Simulation summary

PBE0-D3(BJ)//ωB97X-D3(BJ) gives GeF⁺ formation from gas-phase GeF₂ (e⁻ + GeF₂ → GeF⁺ + F + 2e⁻) (remark: not checked against measurements) a thermochemical threshold energy at 0 K of 13.07 eV.